First-principles data

Calculations on the neutral Al_Cu defect in Al2CuCo (space group P4/mmm) (32-atom cell) with PBE yield a mean outward shift of the defect site's first shell of neighbours of 0.017 Å and a largest shift of a host atom of 0.110 Å. With PET-OMAD-S (machine-learned potential), we obtain for delta-WN (11-20) (space group P-6m2) (8.6 Å film) a surface energy of 1.9 J/m². Calculations on Cd substituting for Al in In2AlN3 (space group P3m1) (1 in 4) with r2SCAN (remark: doubtful: the moment doesn't fit the electron count, so bands are partly filled on this k-mesh) yield a calculated widest gap near the Fermi level of 0.575 eV and a calculated gap between filled and empty levels of 0.000 eV. Calculations on HgCd3Se4 (space group P-43m) with PBE yield a volume of 30 Å³ per atom. With PET-OMat-S (machine-learned potential), we obtain for the Cd_In defect in a sheet of InTe (1 in 18) a substitution energy of 0.3 eV. Calculations on GeO2 (space group P6_322) with PBEsol yield a formation energy of -1.5 eV per atom. Experimentally, GeO2 (phase not stated) has a formation enthalpy of -551 kJ/mol (298 K). Calculations on 4H-Ge (0001) (19.7 Å film, hydrogen-capped) with PBE (remark: doubtful: the gap is so narrow that the bands may be crossed or inverted) yield a calculated smallest direct gap of 0.081 eV. With PET-OMat-S (machine-learned potential), we obtain for the Ga_Al defect in CaF2-type Al2Pt (1 in 16) a substitution energy of 0.4 eV. Calculations on the neutral V_As defect (site 1 of 3) in Al4As3Bi (space group P3m1) (32-atom cell, from the pure elements) with MACE-MPA-0 (machine-learned potential) yield a formation energy of 3.5 eV. With PBEsol, we obtain for Si2GeSn (space group R3m) a lattice constant a of 4.080 Å, a lattice constant c of 20.05 Å, a density of 4.266 g/cm³, a mean distance to the nearest neighbour of 2.452 Å and a shortest distance between two atoms other than H of 2.400 Å. Calculations on a freestanding sheet of bulk Janus 3R-MoSSe (4 layers) with PW91 (remark: doubtful) yield an ionization potential of 5.8 eV. Calculations on Pb2Zn3La (space group P6/mmm) with r2SCAN yield a lattice constant a of 5.946 Å, a lattice constant c of 4.707 Å, a density of 8.634 g/cm³, a mean distance to the nearest neighbour of 3.000 Å and a mean distance from Pb to its 6 nearest neighbours of 2.913 Å. Calculations on Ga3In4As4Sb3 (space group P1) with PBEsol yield a lattice constant a of 4.308 Å, a lattice constant b of 9.650 Å and a lattice constant c of 10.53 Å. With MACE-MPA-0 (machine-learned potential), we obtain for Ga4P2AsSb (space group P3m1) a formation energy of -0.3 eV per atom. With LDA, we obtain for Pt2SSe2Te (space group P3m1) a calculated band gap of 0.0 eV. With r2SCAN, we obtain for CsCl-type FeTi (110) (8.2 Å film) (remark: doubtful) a density of states within about 0.2 eV of the Fermi level of 0.791 states/eV per atom.